DFT results

We ran HISS on NaDySe2 (space group R-3m) (remark: doubtful: the run may have ended in a false, metastable or unconverged electronic or spin state) and found that its theoretical band-gap energy is 0.00 eV. We ran rev-vdW-DF2 on rock-salt yttrium monotelluride and found that its VRH Poisson's ratio is 0.345, its speed of sound (longitudinal, polycrystalline) is 3.945 km s⁻¹, its polycrystalline transverse sound velocity is 1.919 km s⁻¹ and its θD^el is 208.5 K. We ran EAM (force field) on Zr4NiCu (space group P4/mcc) (remark: without LO-TO splitting) and found that its top zone-centre optical mode is 262 cm^-1. When the (100) surface plane of CaAu2GaAl (space group P4/nmm) (thickness t = 6.5 Å) is calculated with HSE06 (remark: doubtful), the DOS within ~0.2 eV of EF is 0.323 states/eV per atom. When orthorhombic copper metagermanate (space group Pmma) is calculated with r2SCAN+rVV10 (remark: not the ground state), the highest spin moment of any atom is 0.688 μ_B. When a neutral Mg vacancy in Mg6Y2Zr (space group P6/mmm) (27-atom cell) is calculated with PBEsol, the DOS within ~0.4 eV of EF is 0.878 states/eV per atom. We ran r2SCAN on the (010) surface plane of ordered InAs0.4Sb0.6 (space group Cm) (thickness t = 4.5 Å) and found that its ionization potential is 5.13 eV. When P(N) (site 2 of 2) in Hf8Al2C3N3 (space group P-3m1) (1/9 substitution) is calculated with r2SCAN, the length of lattice vector a is 3.268 Å, the unit-cell parameter c is 24.84 Å, the average nearest-neighbor distance at the 6-coordinate dopant site is 2.415 Å and the change in average atomic volume is 1.935 %. We ran PBEsol on Ti6MnP2 (space group P-62m) and found that its second-order elastic constant C33 is 214.2 GPa, its second-order elastic constant C44 is 87.01 GPa, its VRH Poisson's ratio is 0.302, its speed of sound (longitudinal, polycrystalline) is 7.056 km s⁻¹, its polycrystalline transverse sound velocity is 3.758 km s⁻¹ and its θD^el is 514.5 K. When neutral Se(Te) (next to 3 W) in W3MoSe5Te3 (space group P1) (pure-element reservoirs, 24-atom supercell) is calculated with optB88-vdW (remark: doubtful: it includes the strain energy of another functional's geometry), the formation enthalpy is -0.92 eV. We ran HSE06 on the (001) surface plane of CoGa2Al6 (space group Immm) (thickness t = 12.5 Å) and found that its DOS within ~0.2 eV of EF is 0.287 states/eV per atom. We ran PBEsol on VOF2 (vanadyl difluoride) (space group Pnn2) and found that its theoretical widest gap in the density of states around EF is 2.570 eV and its theoretical electronic gap between occupied and empty levels is 0.314 eV.